First-principles data

When K2MgB4N4H20 [I41/a] is calculated with r2SCAN, the m*_DOS (electrons) is 1.1 mₑ, the effective conduction band density of states (300 K) is 2.8e+19 cm⁻³, the gap to the next-higher conduction band is 0.95 eV, the effective mass of holes is 6.6 mₑ, the density-of-states mass m_d* for holes is 11 mₑ and the effective density of states in the valence band at 300 K is 9.7e+20 cm⁻³.
When BaSrTiSe4 [P21/m] is calculated with r²SCAN+rVV10, the m*_DOS (electrons) is 2.7 mₑ, the effective conduction band density of states (300 K) is 1.1e+20 cm⁻³, the gap to the next-higher conduction band is 0.15 eV, the effective mass of holes is 1.0 mₑ, the density-of-states mass m_d* for holes is 3.4 mₑ and the effective density of states in the valence band at 300 K is 1.6e+20 cm⁻³.
We ran r2SCAN on CdSeO3 [Pnma] and found that its m*_DOS (electrons) is 1.3 mₑ, its effective conduction band density of states (300 K) is 3.8e+19 cm⁻³, its gap to the next-higher conduction band is 0.55 eV, its effective mass of holes is 3.1 mₑ, its density-of-states mass m_d* for holes is 5.0 mₑ and its effective density of states in the valence band at 300 K is 2.8e+20 cm⁻³.
When OsTl₃Na₃O₈ [C2/m] is calculated with r2SCAN, the m*_DOS (electrons) is 0.83 mₑ, the effective conduction band density of states (300 K) is 1.9e+19 cm⁻³, the energy offset of the next same-spin conduction band is 0.17 eV, the effective mass of holes is 2.0 mₑ, the density-of-states mass m_d* for holes is 3.0 mₑ and the effective density of states in the valence band at 300 K is 1.3e+20 cm⁻³.
When C₅H₆N₄ [P1̄] is calculated with r²SCAN+rVV10, the m*_DOS (electrons) is 3.0 mₑ, the effective conduction band density of states (300 K) is 1.3e+20 cm⁻³, the gap to the next-higher conduction band is 0.07 eV, the effective mass of holes is 7.4 mₑ, the density-of-states mass m_d* for holes is 10 mₑ and the effective density of states in the valence band at 300 K is 8.1e+20 cm⁻³.
We ran r2SCAN on Mg₃Te₄O₁₁ [P1̄] and found that its m*_DOS (electrons) is 1.7 mₑ, its effective conduction band density of states (300 K) is 5.8e+19 cm⁻³, its gap to the next-higher conduction band is 0.49 eV, its effective mass of holes is 5.8 mₑ, its density-of-states mass m_d* for holes is 6.6 mₑ and its effective density of states in the valence band at 300 K is 4.2e+20 cm⁻³.
We ran r²SCAN+U on GdFe3(BO3)4 [P3121] and found that its m*_DOS (electrons) is 22 mₑ, its effective conduction band density of states (300 K) is 2.5e+21 cm⁻³, its energy offset of the next same-spin conduction band is 0.00 eV, its effective mass of holes is 4.0 mₑ, its density-of-states mass m_d* for holes is 3.7 mₑ and its effective density of states in the valence band at 300 K is 1.8e+20 cm⁻³.
When C₇H₁₀NO₆P [P1̄] is calculated with r²SCAN+rVV10, the m*_DOS (electrons) is 3.9 mₑ, the effective conduction band density of states (300 K) is 1.9e+20 cm⁻³, the gap to the next-higher conduction band is 0.06 eV, the effective mass of holes is 6.3 mₑ, the density-of-states mass m_d* for holes is 9.3 mₑ and the effective density of states in the valence band at 300 K is 7.1e+20 cm⁻³.
We ran r²SCAN+rVV10 on SrRbBr₃ [R3̄] and found that its m*_DOS (electrons) is 0.40 mₑ, its effective conduction band density of states (300 K) is 6.2e+18 cm⁻³, its gap to the next-higher conduction band is 1.38 eV, its effective mass of holes is 7.5 mₑ, its density-of-states mass m_d* for holes is 7.2 mₑ and its effective density of states in the valence band at 300 K is 4.9e+20 cm⁻³.
We ran r2SCAN on PaMg₂YS₆ [R3] and found that its m*_DOS (electrons) is 39 mₑ, its effective conduction band density of states (300 K) is 6.1e+21 cm⁻³, its gap to the next-higher conduction band is 0.13 eV, its effective mass of holes is 2.8 mₑ, its density-of-states mass m_d* for holes is 8.4 mₑ and its effective density of states in the valence band at 300 K is 6.1e+20 cm⁻³.
When Ca₅As₂OS [Cmc2₁] is calculated with r2SCAN, the m*_DOS (electrons) is 0.58 mₑ, the effective conduction band density of states (300 K) is 1.1e+19 cm⁻³, the gap to the next-higher conduction band is 0.24 eV, the effective mass of holes is 0.45 mₑ, the density-of-states mass m_d* for holes is 1.7 mₑ and the effective density of states in the valence band at 300 K is 5.7e+19 cm⁻³.
When C₁₂H₁₄N₄S₂ [P1̄] is calculated with r²SCAN+rVV10, the m*_DOS (electrons) is 6.7 mₑ, the effective conduction band density of states (300 K) is 4.3e+20 cm⁻³, the gap to the next-higher conduction band is 0.17 eV, the effective mass of holes is 2.2 mₑ, the density-of-states mass m_d* for holes is 4.6 mₑ and the effective density of states in the valence band at 300 K is 2.5e+20 cm⁻³.
We ran r²SCAN+U+rVV10 on Rb2WCl4F2 [C2/m] and found that its m*_DOS (electrons) is 15 mₑ, its effective conduction band density of states (300 K) is 1.4e+21 cm⁻³, its energy offset of the next same-spin conduction band is 0.96 eV, its effective mass of holes is 12 mₑ, its density-of-states mass m_d* for holes is 10 mₑ and its effective density of states in the valence band at 300 K is 8e+20 cm⁻³.
We ran r²SCAN+rVV10 on Zr₂HfSe₆ [P3̄1m] and found that its m*_DOS (electrons) is 1.7 mₑ, its effective conduction band density of states (300 K) is 5.8e+19 cm⁻³, its gap to the next-higher conduction band is 0.33 eV, its effective mass of holes is 0.54 mₑ, its density-of-states mass m_d* for holes is 2.0 mₑ and its effective density of states in the valence band at 300 K is 7e+19 cm⁻³.
We ran r²SCAN+rVV10 on CdBiCsTe₃ [Cmcm] and found that its m*_DOS (electrons) is 0.94 mₑ, its effective conduction band density of states (300 K) is 2.3e+19 cm⁻³, its gap to the next-higher conduction band is 0.66 eV, its effective mass of holes is 0.64 mₑ, its density-of-states mass m_d* for holes is 1.1 mₑ and its effective density of states in the valence band at 300 K is 2.8e+19 cm⁻³.
We ran r²SCAN+U on NiZnEu₂O₆ [P2₁/c] and found that its m*_DOS (electrons) is 7.6 mₑ, its effective conduction band density of states (300 K) is 5.2e+20 cm⁻³, its energy offset of the next same-spin conduction band is 0.00 eV, its E_CBM(opposite spin) − E_CBM is 0.99 eV, its effective mass of holes is 9.4 mₑ and its density-of-states mass m_d* for holes is 12 mₑ.